Crystal	Space group	System	Functional	Remark	Result
ScAsSe (001)	Pnma	9.0 Å film	TASK	-	electron affinity (EA) 4.04 eV
UAs	Fm-3m	-	HISS	doubtful: the cells may be in different spin or electronic states, so their differences needn't come from the stated change	magnetic moment 1.44 Bohr magnetons per atom
In5PAs2Sb2	Imm2	(100) surface, 6.6 Å film	PBEsol	-	γ_surf 0.54 J/m2
Au4Ni	I4/m	-	EAM (force field)	-	average volume per atom 15.9 Å^3/atom
Al4In2P5Sb	P3m1	neutral aluminum-site vacancy (site 1 of 4), 36-atom cell	PBEsol	-	computed gap between the highest occupied and lowest unoccupied levels 0.000 eV
ZnAu2Ca2	P4/mbm	-	PBEsol+D3	-	average DOS within approximately ±0.2 eV of the Fermi level 0.530 states/eV per atom
Co3FeSc2	R-3m	scandium-site titanium, 1 in 8	r2SCAN+rVV10	doubtful	average DOS within approximately ±0.4 eV of the Fermi level 0.714 states/eV per atom; spin polarisation of the electronic states near the Fermi level -40.38 %; total magnetization of the cell 19.49 μ_B; largest on-site spin moment 2.600 μ_B
ZnCa3N	Pm-3m	-	vdW-DF	-	average DOS within approximately ±0.4 eV of the Fermi level 0.676 states/eV per atom
CaLa2SnN	P2/m	P substituting for N, 1 in 6	MACE-MPA-0 (machine-learned potential)	-	substitution energy 1.06 eV
Sn2CuPd5	Pbam	neutral copper-site vacancy, 32-atom cell, from the pure elements	LDA	doubtful: it includes the strain energy of another functional's geometry	ΔEf 0.92 eV
AuV (010)	P21/m	4.1 Å film	r2SCAN+SOC	-	γ_surf 1.67 J/m2
AlTi2C MAX phase	-	titanium-site ruthenium, 1 in 16	r2SCAN	-	lattice parameter a 3.034 Å; lattice constant c 13.69 Å; mean dopant–neighbour distance over the 3 closest atoms 2.132 Å; per-atom volume change ΔV/V0 -1.613 %
ScTi2Fe3	P4/mmm	W substituting for Ti, 1 in 8	HSE06	-	substitution energy 0.39 eV
Zn2CoSc3 (110)	P4/mmm	4.5 Å film	HSE06	doubtful	work function 3.67 eV
Pt4Rh3Ru2 (100)	C2/m	10.9 Å film	PBEsol	-	average DOS within approximately ±0.2 eV of the Fermi level 1.472 states/eV per atom
Cr7Se8	C2/m	-	PBEsol+DMFT	-	highest long-lived on-site d-electron moment in the paramagnetic (PM) phase 3.707 μ_B; max. d-shell μ_inst 3.886 μ_B
NpTe	Pm-3m	Se substituting for Te, 1 in 16	PBEsol	-	average DOS within approximately ±0.4 eV of the Fermi level 2.896 states/eV per atom; spin polarisation of the electronic states near the Fermi level 88.84 %; total magnetization of the cell 76.37 μ_B; largest on-site spin moment 4.079 μ_B
Ga5P3As2 (010)	Cm	7.8 Å film	BEEF-vdW	-	electron affinity (EA) 4.21 eV
Cu5Ni2Co	Pm	neutral copper-site vacancy (next to 10 Cu and 2 Ni), 32-atom cell	r2SCAN	-	avg. 1NN radial relaxation around the defect (+ outward, − inward) -0.024 Å; greatest distance moved by any host atom 0.056 Å
Ru3TaTi2 (010)	Cmmm	13.0 Å film	GAM	doubtful: it includes the strain energy of another functional's geometry	γ_surf 2.76 J/m2
PtSrBaGe (11-20)	R3m	11.0 Å film	r2SCAN	-	work function 2.74 eV
TiZrO4 (110)	I41md	4.7 Å film	HSEsol	-	ionization potential (IP) 8.84 eV
V4N3	-	film with its surfaces parallel to the (100) planes, about 8 Å thick, with Fe for the outermost V	PBEsol	-	magnetic moment 0.65 Bohr magnetons per atom
Au3CuIn2Sn6	P-3m1	(10-10) surface, 7.6 Å film	r2SCAN	-	⟨dNN⟩ 2.762 Å; slab thickness between the outermost nuclei 7.201 Å; shortest nearest-neighbor distance 2.638 Å
HfRuPtSi2	I-4m2	(100) surface, 7.9 Å film	HSE06	-	work function 4.74 eV
TeSe2	C2	sheet, 2 layers	HSE06+D3	-	electron affinity (EA) 3.52 eV
rhombohedral AlBiO3	-	aluminum-site lithium, 1 in 8	vdW-DF2	doubtful: it includes the strain energy of another functional's geometry	substitution energy 5.41 eV
InTiZr2	P4/mmm	zirconium-site tantalum, 1 in 16	HSE06	-	substitution energy 0.54 eV
Sr2In	I4/mmm	neutral In vacancy, 27-atom cell, In-rich	AM05	doubtful: it includes the strain energy of another functional's geometry	ΔEf 1.79 eV
Ni2Co2Ru (100)	C2/m	10.8 Å film	r2SCAN	-	computed VBM–CBM gap 0.00 eV
Mo2SSeTe2	-	neutral Mo vacancy (next to 1 S, 2 Se and 3 Te) in a sheet, 36-atom cell	LDA	doubtful: the moment doesn't fit the electron count, so bands are partly filled on this k-mesh	total magnetization of the cell 1.014 μ_B; largest on-site spin moment 0.186 μ_B
Sn2Se3	P-3m1	-	HSE12s	-	computed VBM–CBM gap 0.00 eV